Computed values

[PBEsol] orthorhombic CaCl₂(010) slab (#58), 6.5 Å thick (remark: doubtful: it includes the strain energy of another functional's geometry): surface formation energy = 0.28 J m⁻²
[r2SCAN] MgGdGa(101̄0) slab (#189), 18.8 Å thick (remark: doubtful: it includes the strain energy of another functional's geometry): surface formation energy = 1.27 J m⁻²
[SevenNet-l3i5 (machine-learned potential)] NbTiO₄(100) slab (#65), 9.9 Å thick: surface formation energy = 0.80 J m⁻²
[PET-MAD-S 1.6 (machine-learned potential)] ordered Ge₀.₅Sn₀.₅S₀.₅Se₀.₅(112̄0) slab (#160), 8.0 Å thick: surface formation energy = 0.30 J m⁻²
[PBE+D3] roquesite (CuInS₂), (110) facet, 3.9 Å thick (remark: doubtful: it includes the strain energy of another functional's geometry): surface formation energy = 0.57 J m⁻²
[LAK] GaAl₂As₂P(112̄0) slab (#156), 7.9 Å thick (remark: doubtful: it includes the strain energy of another functional's geometry): surface formation energy = 0.86 J m⁻²
[LDA] vacancy-ordered double perovskite Rb₂TiCl₆(111) slab, 5.7 Å thick (remark: doubtful: it includes the strain energy of another functional's geometry): surface formation energy = 0.15 J m⁻²
[SevenNet-0 (machine-learned potential)] CoNiSi2 (P21), (001) surface, 13.4 Å film: surface formation energy = 0.91 J m⁻²
[MACE-MPA-0 (machine-learned potential)] ZnTe(101̄0) slab (#186), 3.7 Å thick: surface formation energy = 0.17 J m⁻² [observed: ZnTe (F-43m): surface energy 0.56 J/m² ((110) face, fracture energy, fracture experiments)]
[PBEsol] HfZrCN(010) slab (#11), 9.7 Å thick: surface formation energy = 3.40 J m⁻²
[rSCAN] K₄HfCS₆(010) slab (#44), 5.7 Å thick (remark: doubtful: it includes the strain energy of another functional's geometry): surface formation energy = 0.27 J m⁻²
[SevenNet-0 (machine-learned potential)] Ni2AuSn (Fm-3m), (110) surface, 8.8 Å film: surface formation energy = 0.86 J m⁻²
[PET-MAD-S 1.6 (machine-learned potential)] Co₂NiSi₆(100) slab (#71), 7.6 Å thick: surface formation energy = 1.75 J m⁻²
[EAM (force field)] PtNiCu₂(010) slab (#8), 4.0 Å thick: surface formation energy = 2.41 J m⁻²
[MACE-MPA-0 (machine-learned potential)] TiMoN₂(112̄0) slab (#187), 7.1 Å thick: surface formation energy = 2.16 J m⁻²
[PBE] NaBiS₂(112̄0) slab (#166), 8.1 Å thick (remark: doubtful: it includes the strain energy of another functional's geometry): surface formation energy = 0.37 J m⁻²